First-principles data

When the (010) surface plane of intermetallic Mg2LaPt in Cmcm, no. 63 (d_slab = 10.3 Å) is calculated with r²SCAN, the work function is 2.68 eV.
We ran r²SCAN on the (311) surface plane of AuCu3-type Pu3Ga (d_slab = 8.0 Å) (remark: not the ground state) and found that its work function is 2.90 eV.
We ran GGA-PBEsol on a (11-20) slab of intermetallic Mg2LaZn2Sn2 (thickness ≈ 9 Å, indices referred to the ordered cell, In substituted for the outermost Mg) and found that its work function is 3.87 eV.
When the (010) surface plane of molybdenum ruthenium germanide (MoRuGe4) in P2_1/m, no. 11 (d_slab = 3.5 Å) is calculated with r²SCAN, the work function is 4.65 eV.
When the (101) surface of BaRuP in P4/nmm (14.9 Å film) is calculated with GGA-PBEsol, the work function is 3.22 eV.
When the (10-10) surface plane of intermetallic V2W in P-3m1, no. 164 (d_slab = 14.7 Å) is calculated with HSE, the work function is 3.89 eV.
When a (100) slab of palladium silver fluoride (PdAgF4) (film thickness ca. 11 Å, Miller indices {110} referred to the underlying tetragonal lattice) is calculated with r²SCAN (remark: doubtful), the work function is 6.49 eV.
When the (001) surface plane of Ti2CrCN2 in Immm, no. 71 (d_slab = 13.3 Å) is calculated with r2SCAN+rVV10, the work function is 3.39 eV.